Computed values

O at a vacancy of Ni near Ni on Al's site in Ni2Al3 (space group P-3m1, #164) (replacing one 1a Al atom) was studied in RPBE (remark: not checked against measurements; it's magnetic in only some functionals), where its formation energy relative to that of off-center O on Al's site, at the 1a Al site equals -1.19 eV.